Calculations on interstitial H (charge 0; as H on metal; nearest metals Zn at 1.8 Å, Zn at 1.9 Å, Ga at 2.5 Å, Zn at 2.8 Å and Ga at 3.2 Å) in amorphous phase of InGaZnO₄ (3 K/ps quench) with HSE06 on r2SCAN geometries (remark: not checked against measurements; a learned potential made the glass; the structure isn't a minimum in HSE06; this form is never the stable one in HSE06) yield an RMS field spread σB of the whole In, Ga and H EPR hyperfine pattern about its center of gravity of 17.3 mT, an rms width of the whole ESR spectrum from In, Ga and H hyperfine coupling with the dominant nucleus omitted of 7.5 mT and a participation ratio (PR) of the spin density as a fraction of a roughly 170-atom cell of 0.034.
Calculations on an O vacancy (charge +1) in amorphous ternary oxide containing indium and gallium in a mole ratio of 1 to 2 with LAK on r2SCAN geometries (remark: not checked against measurements; a learned potential made the glass; such forms are almost never the stable ones; some sites may ionize in a larger cell) yield a site-averaged root-mean-square width of the overall ESR hyperfine envelope from In, Ga and H nuclei (25 sites) of 172.7 mT, a standard deviation σ of the entire electron paramagnetic resonance spectrum due to indium, gallium and hydrogen hyperfine splittings, smallest of 25 sites of 54.8 mT, a greatest overall electron spin resonance rms line width due to In, Ga and H hyperfine structure among 25 sites of 646.9 mT and a site-to-site scatter (1σ, 25 sites) in the standard deviation of the entire EPR pattern arising from In, Ga and H hyperfine interactions of 147.8 mT.
With HSE06 on r2SCAN geometries, we obtain for an O vacancy (charge +1; the missing O was bonded to 2 Ga and 1 Zn; nearest metals Ga at 1.6 Å, Ga at 1.9 Å, Zn at 2.1 Å, Zn at 3.0 Å and In at 3.2 Å) in a-InGaZnO (In:Ga:Zn = 2:1:2) (remark: not checked against measurements; a learned potential made the glass; this form is never the stable one in HSE06) an RMS field spread σB of the whole In, Ga and H EPR hyperfine pattern about its center of gravity of 41.6 mT, an rms width of the whole ESR spectrum from In, Ga and H hyperfine coupling with the dominant nucleus omitted of 14.5 mT and a participation ratio (PR) of the spin density as a fraction of a roughly 160-atom cell of 0.060.
Calculations on an O vacancy holding one H (charge 0; as H on metal; the missing O was bonded to 2 In, 1 Ga and 1 Zn; nearest metals Zn at 1.9 Å, Ga at 2.0 Å, In at 2.1 Å, In at 2.2 Å and Ga at 3.7 Å) in a-InGaZnO (In:Ga:Zn = 3:1:2) with LAK on r2SCAN geometries (remark: not checked against measurements; a learned potential made the glass; it may ionize in a larger cell; this form is never the stable one in HSE06) yield an RMS field spread σB of the whole In, Ga and H EPR hyperfine pattern about its center of gravity of 669.1 mT, an rms width of the whole ESR spectrum from In, Ga and H hyperfine coupling with the dominant nucleus omitted of 36.4 mT and a participation ratio (PR) of the spin density as a fraction of a roughly 170-atom cell of 0.035.
Calculations on interstitial H (charge 0; as H on metal; nearest metals In at 1.9 Å, Ga at 2.0 Å, Zn at 2.4 Å, In at 3.5 Å and Zn at 3.6 Å) in a-InGaZnO (In:Ga:Zn = 3:1:1) with LAK on r2SCAN geometries (remark: not checked against measurements; a learned potential made the glass; the structure isn't a minimum in HSE06; this form is never the stable one in HSE06) yield an RMS field spread σB of the whole In, Ga and H EPR hyperfine pattern about its center of gravity of 28.4 mT, an rms width of the whole ESR spectrum from In, Ga and H hyperfine coupling with the dominant nucleus omitted of 13.3 mT and a participation ratio (PR) of the spin density as a fraction of a roughly 170-atom cell of 0.026.
Calculations on interstitial H (charge 0; as H on metal; nearest metals Zn at 1.8 Å, In at 2.0 Å, In at 2.7 Å, Zn at 2.9 Å and Zn at 3.6 Å) in amorphous In-Ga-Zn oxide (In:Ga:Zn = 5:1:3) with HSE06 on r2SCAN geometries (remark: not checked against measurements; a learned potential made the glass; the structure isn't a minimum in HSE06; this form is never the stable one in HSE06) yield an RMS field spread σB of the whole In, Ga and H EPR hyperfine pattern about its center of gravity of 21.3 mT, an rms width of the whole ESR spectrum from In, Ga and H hyperfine coupling with the dominant nucleus omitted of 15.5 mT and a participation ratio (PR) of the spin density as a fraction of a roughly 170-atom cell of 0.040.
With HSE06 on r2SCAN geometries, we obtain for an O vacancy (charge +1; the missing O was bonded to 3 In and 1 Zn; nearest metals In at 2.0 Å, Zn at 2.1 Å, In at 2.3 Å, In at 2.3 Å and In at 3.7 Å) in a-InGaZnO (In:Ga:Zn = 2:1:1) (remark: not checked against measurements; a learned potential made the glass; it may ionize in a larger cell; this form is never the stable one in HSE06) an RMS field spread σB of the whole In, Ga and H EPR hyperfine pattern about its center of gravity of 173.2 mT, an rms width of the whole ESR spectrum from In, Ga and H hyperfine coupling with the dominant nucleus omitted of 87.6 mT and a participation ratio (PR) of the spin density as a fraction of a roughly 170-atom cell of 0.099.
Calculations on an O vacancy (charge +1; the missing O was bonded to 3 In and 1 Zn; nearest metals In at 2.3 Å, In at 2.4 Å, Zn at 2.5 Å, In at 2.8 Å and Ga at 3.0 Å) in a-InGaZnO (In:Ga:Zn = 2:1:3) with LAK on r2SCAN geometries (remark: not checked against measurements; a learned potential made the glass; this form is never the stable one in HSE06) yield an RMS field spread σB of the whole In, Ga and H EPR hyperfine pattern about its center of gravity of 513.2 mT, an rms width of the whole ESR spectrum from In, Ga and H hyperfine coupling with the dominant nucleus omitted of 4.1 mT and a participation ratio (PR) of the spin density as a fraction of a roughly 160-atom cell of 0.037.
With HSE06 on r2SCAN geometries, we obtain for an O vacancy (charge +1; the missing O was bonded to 1 Ga and 2 Zn; nearest metals Ga at 1.8 Å, Zn at 1.9 Å, Zn at 2.0 Å, Zn at 3.2 Å and Ga at 3.2 Å) in amorphous ternary oxide containing gallium and zinc in a mole ratio of 1 to 5 (remark: not checked against measurements; a learned potential made the glass; this form is never the stable one in HSE06) an RMS field spread σB of the whole In, Ga and H EPR hyperfine pattern about its center of gravity of 22.5 mT, an rms width of the whole ESR spectrum from In, Ga and H hyperfine coupling with the dominant nucleus omitted of 1.5 mT and a participation ratio (PR) of the spin density as a fraction of a roughly 150-atom cell of 0.071.
Calculations on an O vacancy holding two H (charge +1; as H2; the missing O was bonded to 3 Ga; nearest metals Ga at 1.8 Å, Ga at 2.2 Å, Ga at 2.3 Å, Ga at 3.3 Å and In at 3.4 Å) in amorphous ternary oxide containing indium and gallium in a mole ratio of 1 to 1 with HSE06 on r2SCAN geometries (remark: not checked against measurements; a learned potential made the glass; it may ionize in a larger cell; this form is never the stable one in HSE06) yield an RMS field spread σB of the whole In, Ga and H EPR hyperfine pattern about its center of gravity of 146.9 mT, an rms width of the whole ESR spectrum from In, Ga and H hyperfine coupling with the dominant nucleus omitted of 57.1 mT and a participation ratio (PR) of the spin density as a fraction of a roughly 180-atom cell of 0.050.
With LAK on r2SCAN geometries, we obtain for an O vacancy holding one H (charge 0; as H on metal; the missing O was bonded to 2 In and 1 Ga; nearest metals Ga at 1.9 Å, In at 2.2 Å, In at 2.3 Å, In at 3.4 Å and In at 3.5 Å) in amorphous ternary oxide containing indium and gallium in a mole ratio of 2 to 1 (remark: not checked against measurements; a learned potential made the glass; this form is never the stable one in HSE06) an RMS field spread σB of the whole In, Ga and H EPR hyperfine pattern about its center of gravity of 581.0 mT, an rms width of the whole ESR spectrum from In, Ga and H hyperfine coupling with the dominant nucleus omitted of 11.1 mT and a participation ratio (PR) of the spin density as a fraction of a roughly 180-atom cell of 0.026.
With HSE06 on r2SCAN geometries, we obtain for an O vacancy (charge +1; the missing O was bonded to 3 In; nearest metals In at 2.0 Å, In at 2.2 Å, In at 2.8 Å, Ga at 3.3 Å and Ga at 3.9 Å) in a-InGaZnO (In:Ga:Zn = 1:2:1) (remark: not checked against measurements; a learned potential made the glass; this form is never the stable one in HSE06) an RMS field spread σB of the whole In, Ga and H EPR hyperfine pattern about its center of gravity of 340.7 mT, an rms width of the whole ESR spectrum from In, Ga and H hyperfine coupling with the dominant nucleus omitted of 115.4 mT and a participation ratio (PR) of the spin density as a fraction of a roughly 170-atom cell of 0.043.
With DFT-r2SCAN, we obtain for an O vacancy (charge +1; the missing O was bonded to 1 Ga and 3 Zn; nearest metals Zn at 1.8 Å, Zn at 2.1 Å, Zn at 2.3 Å, Ga at 2.7 Å and Zn at 2.9 Å) in amorphous In-Ga-Zn oxide (In:Ga:Zn = 1:3:6) (remark: not checked against measurements; a learned potential made the glass; this form is never the stable one in HSE06) an RMS field spread σB of the whole In, Ga and H EPR hyperfine pattern about its center of gravity of 4.3 mT, an rms width of the whole ESR spectrum from In, Ga and H hyperfine coupling with the dominant nucleus omitted of 2.2 mT and a participation ratio (PR) of the spin density as a fraction of a roughly 150-atom cell of 0.049.
Calculations on interstitial H (charge 0; as H on metal; nearest metals Zn at 1.6 Å, Zn at 1.8 Å, Zn at 2.4 Å, Zn at 3.2 Å and Zn at 3.3 Å) in amorphous In-Ga-Zn oxide (In:Ga:Zn = 5:1:6) with HSE06 on r2SCAN geometries (remark: not checked against measurements; a learned potential made the glass; the structure isn't a minimum in HSE06; this form is never the stable one in HSE06) yield an RMS field spread σB of the whole In, Ga and H EPR hyperfine pattern about its center of gravity of 9.5 mT, an rms width of the whole ESR spectrum from In, Ga and H hyperfine coupling with the dominant nucleus omitted of 6.5 mT and a participation ratio (PR) of the spin density as a fraction of a roughly 160-atom cell of 0.042.
With HSE06 on r2SCAN geometries, we obtain for an O vacancy (charge +1; the missing O was bonded to 1 In and 2 Ga; nearest metals Ga at 1.8 Å, Ga at 1.8 Å, In at 2.3 Å, Zn at 3.1 Å and Ga at 3.4 Å) in a-InGaZnO (In:Ga:Zn = 1:1:2) (remark: not checked against measurements; a learned potential made the glass; this form is never the stable one in HSE06) an RMS field spread σB of the whole In, Ga and H EPR hyperfine pattern about its center of gravity of 39.3 mT, an rms width of the whole ESR spectrum from In, Ga and H hyperfine coupling with the dominant nucleus omitted of 19.1 mT and a participation ratio (PR) of the spin density as a fraction of a roughly 160-atom cell of 0.058.
Calculations on an O vacancy (charge +1; the missing O was bonded to 2 Ga and 1 Zn; nearest metals Ga at 1.7 Å, Ga at 1.7 Å, Zn at 2.2 Å, Zn at 2.7 Å and Zn at 3.6 Å) in amorphous Ga-Zn oxide (Ga:Zn = 1:2) with HSE06 on r2SCAN geometries (remark: not checked against measurements; a learned potential made the glass; this form is never the stable one in HSE06) yield an RMS field spread σB of the whole In, Ga and H EPR hyperfine pattern about its center of gravity of 37.8 mT, an rms width of the whole ESR spectrum from In, Ga and H hyperfine coupling with the dominant nucleus omitted of 15.4 mT and a participation ratio (PR) of the spin density as a fraction of a roughly 160-atom cell of 0.059.